Calculations on CuLaSr₂ (P4mm, no. 99) (lattice fixed to that of Ca₂LaCu) with r2SCAN meta-GGA yield a DOS within ~0.2 eV of EF of 1.145 states/eV per atom, a Fermi velocity averaged over the Fermi surface of 2.512 10⁵ m/s, an isotropically averaged Drude plasma energy of 2.920 eV, a free-carrier plasma energy in the ab plane of 3.014 eV, a free-carrier plasma energy in the c direction of 2.721 eV and a direction-averaged resistivity scaling figure of merit (ρ0λ) of 18.76 10⁻¹⁶ Ω m².

With r2SCAN meta-GGA, we obtain for L10 PtV ((001) plane strained biaxially by +1%) a DOS within ~0.2 eV of EF of 0.661 states/eV per atom, a Fermi velocity averaged over the Fermi surface of 4.614 10⁵ m/s, an E(ε) − E(0) of 4.796 meV/atom and an average in-plane normal stress (+ tensile, − compressive) of 5.209 GPa.

Calculations on CuHfSi₂ (P4/nmm, no. 129) with MS-B86bl yield a DOS within ~0.2 eV of EF of 0.397 states/eV per atom.

Calculations on WMoSi₂C₄ (P3m1, no. 156) with r2SCAN meta-GGA yield a DOS within ~0.2 eV of EF of 0.419 states/eV per atom.

Calculations on Ni₅Ta (F4̄3m, no. 216) (+2.4% [111] uniaxial strain, lateral dimensions fixed) with r²SCAN+rVV10 yield a DOS within ~0.2 eV of EF of 0.729 states/eV per atom.

With mTASK, we obtain for Ga (Cmcm, no. 63) (6 GPa) a DOS within ~0.2 eV of EF of 0.270 states/eV per atom and a Fermi velocity averaged over the Fermi surface of 16.50 10⁵ m/s.

With r2SCAN meta-GGA, we obtain for Mn₂CSb (P6₃/mmc, no. 194) a DOS within ~0.2 eV of EF of 0.445 states/eV per atom, a spin polarization ratio near the Fermi energy of -16.86 % and a largest atomic spin magnetic moment of 2.685 μB.

Calculations on Sn₂GePb₅ (Pm, no. 6) ((001) plane strained biaxially by +1.5%) with HSE03 yield a DOS within ~0.2 eV of EF of 0.156 states/eV per atom, an E(ε) − E(0) of 3.539 meV/atom and an average in-plane normal stress (+ tensile, − compressive) of 1.002 GPa.

With HSE06 hybrid DFT, we obtain for Zr2BiSb (R3m) (-2.25% uniaxial strain along [0001], other dimensions held) a DOS within ~0.2 eV of EF of 0.179 states/eV per atom, a Fermi velocity averaged over the Fermi surface of 3.290 10⁵ m/s, an E(ε) − E(0) of 6.088 meV/atom and a uniaxial stress σ (positive in tension) of -3.475 GPa.

Calculations on ZnY₂Si (Amm2, no. 38) with r2SCAN meta-GGA yield a DOS within ~0.2 eV of EF of 0.846 states/eV per atom, a Fermi velocity averaged over the Fermi surface of 2.539 10⁵ m/s, an isotropically averaged Drude plasma energy of 2.886 eV and a direction-averaged resistivity scaling figure of merit (ρ0λ) of 17.20 10⁻¹⁶ Ω m².

Calculations on SnGaNi (F4̄3m, no. 216) with HSE06 hybrid DFT yield a DOS within ~0.2 eV of EF of 0.254 states/eV per atom and a Fermi velocity averaged over the Fermi surface of 12.85 10⁵ m/s.

Calculations on Mo4W3Al (Pmmm) with SOGGA yield a DOS within ~0.2 eV of EF of 0.760 states/eV per atom.